{"formula": "(001)-oriented SrTiO₃/SrZrO₃ perovskite superlattice", "case": "3/1 layers, relaxed at zero stress, Pc, referred to pseudocubic axes, a ≤ b, uniform domain at 0 K, clamped", "xc": "DFT-PBEsol", "remark": "the same calculation in r2SCAN+rVV10 missed its lab check; the cell is polar, so this may be a frozen ferroelectric's response; omits the quantum motion that keeps real SrTiO3 non-polar", "lowest principal static dielectric constant": 55.2, "intermediate principal component of the diagonalized static dielectric tensor": 102, "ε_static (largest eigenvalue)": 118}
{"formula": "α-cristobalite SiO₂(101) with a single-silanol density of 4.9 nm⁻²", "case": "band of the rock of CH3 bonded to Si (mixed with the antisymmetric Si-C stretch of CH3 bonded to Si; the 2nd highest in wavenumber of 3 such; 2 modes per cell) at the reacting site before the step O-SiMe3* + SiH(NMe2)3 → O-SiH(NMe2)2* + SiMe3(NMe2) (earlier: SiMe3(NMe2) binds at O-H and loses NMe2 as HNMe2), cell area 1.6 nm²", "xc": "DFT-PBEsol", "remark": "such values missed their lab check in r2SCAN+rVV10", "intensity-weighted mean harmonic frequency [cm⁻¹]": 739}
{"formula": "wurtzite ZnO", "sg": "P63mc", "case": "Cr on Zn's site, charge +1, spin 3/2, about Cs symmetry, nucleus: Cr with 4 O at 1.88 to 1.92 Å, part of the defect and with the most spin", "xc": "DFT-HSE06", "remark": "transition-metal guests' couplings missed their lab check; the orbital term is left out, and may be large", "smallest-magnitude principal HFCC Aii(⁵³Cr) [MHz]": 22.8, "intermediate-magnitude principal HFCC Aii(⁵³Cr) [MHz]": 23.1, "⁵³Cr hyperfine tensor eigenvalue with the largest absolute value [MHz]": 36.2, "core-polarization contribution to the ⁵³Cr isotropic hyperfine constant [MHz]": 52.0}
{"formula": "layered hexagonal (held flat) GaN with Gd on 33.3% of the cation sites", "case": "clamped to the wurtzite phase's (0001) plane at +3% biaxial strain, one quasi-random Ga32Gd16N48 cell", "xc": "DFT-r2SCAN", "remark": "not checked against measurements", "relative energy (wurtzite film = 0) [meV per formula unit]": 250.8}